DFT results

a near-interface H_i at the GaAs(110)/HfO₂ interface (5.4 Å into the amorphous HfO2 from interface 1, the upper (110) face of GaAs against HfO2, bonded to 1 O at charge +1, bonded to 2 Hf at charge -1) was studied in TASK (remark: one site in one model; shallow levels aren't counted), where its stable defect charge at E_F − E_V = 0, with E_V that of GaAs equals 1 e and its stable charge state at the CBM of GaAs equals -1 e.
an O vacancy with added H near the interface of Al2O3 on Ga-terminated GaAs(001) (0.1 Å into the amorphous Al2O3 from interface 1, the upper cation-terminated (001) face of GaAs against Al2O3) was studied in DFT-HSE06 (remark: one site in one model; shallow levels aren't counted; includes a wider rearrangement of the stack; its depth differs with its charge), where its stable defect charge at E_F − E_V = 0, with E_V that of GaAs equals 3 e and its stable charge state at the CBM of GaAs equals -1 e.